DFT results

## cubic aluminum (Al) (No. 225), Cu impurity on the (111) surface, unreconstructed vicinal (332), close-packed B-type steps (triangular microfacet), terrace width 13.1 Å, one Cu per 8.5 Å of step length, Cu adatom at an hcp terrace site
PBEsol results
remark: converged only to about 0.04 eV
work function change relative to the clean surface: -0.06 eV

## cubic copper (Cu) (No. 225), adsorbed Si* on the (111) facet, stepped (557) face without reconstruction, close-packed A ledges with square microfacets, 12.4 Å terrace width, one Si adatom per 7.6 Å of ledge, occupying an fcc hollow midway between ledges and binding 3 terrace Cu atoms
PBEsol results
remark: converged only to about 0.04 eV
work function change relative to the clean surface: 0.03 eV